| Formula | Case | Method | Shortest Se-Mo distance from the solute [Å] | QTAIM charge of the Se solute [e] | Voronoi volume of the Se solute [Å³] |
|---|---|---|---|---|---|
| Se solute atom in the [001]-tilt Σ5 (210) symmetric grain boundary of bcc Mo | most favorable segregation site, 1 solute per 0.89 nm² | r2SCAN meta-GGA | 2.54 | -1.00 | 14.9 |